First-principles data

Q: What does DFT (PBEsol) give for the band of the symmetric C-H stretch of CH2 bonded to C and Si (one mode per cell) at the reacting site after the step O-H* + O-Si(nPr)Cl2* → (O)2Si(nPr)Cl* + HCl (earlier: Si(nPr)Cl3 binds at O-H and loses Cl as HCl) on a-SiO2 with 4.1 surface OH sites per nm² (A_cell = 1.5 nm²) (remark: such values missed their lab check in r2SCAN+rVV10; one small patch, and a learned potential made the glass; the product may have lower forms)?
A: The harmonic vibrational wavenumber ν̃ is 2933 cm⁻¹.

Q: What does rev-vdW-DF2 give for the band of the bend of OH bonded to two Hf (mixed with the Hf-O stretch of OH bonded to two Hf; the 5th highest in wavenumber of 5 such; 5 modes per cell) at the reacting site after the step O-H* + O-HfCl3* → (O)2HfCl2* + HCl (earlier: HfCl4 binds at O-H and loses Cl as HCl) on a-HfO2 with 6.7 surface OH sites per nm² (A_cell = 1.2 nm²) (remark: such values missed their lab check in r2SCAN+rVV10; one small patch, and a learned potential made the glass; the product may have lower forms)?
A: The intensity-weighted mean harmonic frequency is 584 cm⁻¹.